First-principles data

| Formula | Method | Remark | Reaction energy (each species adsorbed separately) [eV] |
|---|---|---|---|
| elementary step cyclo[CCCHCH(O)CHCH]* + O* -> cyclo[CCCCHCH(O)CH]* + OH* on the Mo(110) surface | r²SCAN+rVV10//rev-vdW-DF2 | not checked against measurements | 1.37 |
| bond scission of adsorbed CH₃C(C)CH₃ that gives CH₃C(C)CH₂* and H* on ruthenium (10-11) | r²SCAN+rVV10//rev-vdW-DF2 | not checked against measurements | -0.67 |